DFT results

Q: What does rev-vdW-DF2 give for the reaction Rh(Cp)* → Rh(cyclo[CCHCHCHCH])* + H* on Al/Rh-terminated RhAl(110) (remark: this method puts whole depositions too far uphill)?
A: The reaction energy at infinite separation of the adsorbed species is 0.70 eV.

Task: estimate the RPBE//rev-vdW-DF2 result for Mo(HBr)(NH<sub>2</sub>)* dissociation to Mo(NH<sub>2</sub>)* + HBr* on β-Mo<sub>2</sub>N(001) (Mo/N termination) (remark: this method puts whole depositions too far uphill).
Answer: reaction energy at infinite separation of the adsorbed species 0.31 eV

Q: What does optB88-vdW//r2SCAN+rVV10 give for the reaction HfCl4 → HfCl3* + Cl* at a full inhibitor layer of CF3COOH (bound by CF3COOH → C2OF3* + O* + ½ H2; 3.4 per nm²), less one molecule per cell, on clean (110) facet of W (1.48 nm² surface unit cell) (remark: not checked against measurements)?
A: The energy change of reaction from isolated reactants to adsorbed products is -1.85 eV.

Q: What does optB88-vdW//r2SCAN+rVV10 give for the reaction Ru(chd)(CO)3 → Ru(chd)(CO)2* + CO* (Ru(chd)(CO)3 = tricarbonyl(1,3-cyclohexadiene)ruthenium) at a full inhibitor layer of 3-hexyne (bound by hexyne → C6H9* + ½ H2; 3.2 per nm²) on clean (0001) facet of Ru (1.57 nm² surface unit cell) (remark: not checked against measurements)?
A: The energy change of reaction from isolated reactants to adsorbed products is -0.22 eV.

Q: What does RPBE//rev-vdW-DF2 give for the reaction Ru(C6H6)(chd)* → Ru(chd)* + C6H6* on Ru/Si-terminated CsCl-type RuSi(110) (chd: 1,3-cyclohexadiene) (remark: this method puts whole depositions too far uphill)?
A: The reaction energy at infinite separation of the adsorbed species is -0.73 eV.

Q: What does rev-vdW-DF2 give for dissociation of adsorbed SiCl<sub>3</sub>I into SiCl<sub>3</sub>* and I* on Si-terminated NiSi<sub>2</sub>(111) (remark: not checked against measurements)?
A: The reaction energy at infinite separation of the adsorbed species is -1.21 eV.

Q: What does rev-vdW-DF2 give for the reaction CoCl* → Co* + Cl* on Si-terminated CoSi2(111) precovered with 16.1 Si per nm² (1.12 nm² cell) (remark: this method puts whole depositions too far uphill)?
A: The reaction energy at infinite separation of the adsorbed species is 0.02 eV.

Task: estimate the RPBE//rev-vdW-DF2 result for the reaction Al(Me-amd)(CH3)* → Al(Me-amd)* + CH3* on Al-terminated RuAl(100) (Me-amd: N,N'-dimethylacetamidinate) (remark: this method puts whole depositions too far uphill).
Answer: reaction energy at infinite separation of the adsorbed species 0.40 eV

Q: What does r2SCAN+rVV10//rev-vdW-DF2 give for dissociation of adsorbed CH<sub>3</sub>CH(CH<sub>3</sub>)CH<sub>3</sub> into CH<sub>3</sub>CH(CH<sub>2</sub>)CH<sub>3</sub>* and H* on Al-terminated Al<sub>3</sub>Ta(110) (remark: not checked against measurements)?
A: The reaction energy at infinite separation of the adsorbed species is 0.68 eV.

Task: estimate the r2SCAN+rVV10//rev-vdW-DF2 result for MoO<sub>2</sub>Cl<sub>2</sub>* + Si* → MoO<sub>2</sub>Cl* + SiCl* on Mo(111) (remark: this method puts whole depositions too far uphill).
Answer: reaction energy at infinite separation of the adsorbed species 0.76 eV

Task: estimate the HSE06-D3(BJ)//r2SCAN+rVV10 with a ωB97M-V cluster correction result for the reaction Si-H* + MoO2Cl2 → Si-Cl* + MoHO2Cl on Si(100)-(2×1), with one H on each dimer atom (1.18 nm² cell) (remark: not checked against measurements).
Answer: energy change of reaction from isolated reactants to adsorbed products -0.28 eV, overall energy change of reaction from isolated reactants to isolated products 0.31 eV and E<sub>des</sub> of the gaseous product 0.58 eV

Q: What does r2SCAN+rVV10 give for the reaction [C2H5O]* + MoO2Cl2 → Cl* + [C2H5O]MoO2Cl at a full inhibitor layer of ethanol (bound by EtOH + OH* → C2H5O* + H2O; 4.1 per nm²), less one molecule per cell, on amorphous TiO<sub>2</sub> with 4.1 OH per 100 Å² of surface (1.46 nm² surface unit cell) (remark: not checked against measurements; one patch of a glass that a learned potential made)?
A: The overall energy change of reaction from isolated reactants to isolated products is 0.02 eV.

Q: What does rev-vdW-DF2//r2SCAN+rVV10 give for the reaction O-H* + Mo(cht)(CO)3 → O-Mo(CO)3(cht·H)* (Mo(cht)(CO)3 = tricarbonyl(cycloheptatriene)molybdenum) on TiN(111) terminated by a full O overlayer where the next N plane would sit, with one H per three O (0.93 nm² surface unit cell) (remark: not checked against measurements; a structure isn't fully relaxed)?
A: The energy of the adsorbed products relative to the separated reactants, with surface annealing is -0.36 eV.

Q: What does ωB97M-V//r2SCAN+rVV10 give for the reaction [C2H3O2]* + HfCp(OMe)3 → OMe* + [C2H3O2]Hf(C5H5)(OMe)2 (HfCp(OMe)3 = (cyclopentadienyl)trimethoxohafnium) at a full inhibitor layer of acetic acid (bound by AcOH + NH2* → C2H3O2* + NH3; 4.3 per nm²) on amorphous Si<sub>3</sub>N<sub>4</sub> with 4.3×10¹⁴ cm⁻² NH<sub>2</sub> and 4.3×10¹⁴ cm⁻² NH (1.16 nm² surface unit cell) (remark: not checked against measurements; its edge-sharing tetrahedra may be unusually reactive; one patch of a glass that a learned potential made; the by-product is still bonded; the slab has a lower form)?
A: The energy of reaction for forming the intermediate from isolated reactants (by-product not yet released) is 0.12 eV.

Task: estimate the r2SCAN+rVV10 result for the etch step XeF2(g) → F (on 1 Ir) + XeF (on 1 Ir) (XeF2 breaking its Xe-F bond) on (111)-oriented iridium with a clean surface (surface unit cell of 1.02 nm²) (remark: not checked against measurements).
Answer: energy of the product relative to the separated reactants -1.87 eV

Q: What does RPBE//rev-vdW-DF2 give for the reaction SiCH3* → CH3* + Si* on Si-terminated tetragonal WSi2(112) (remark: not checked against measurements)?
A: The reaction energy at infinite separation of the adsorbed species is -0.43 eV.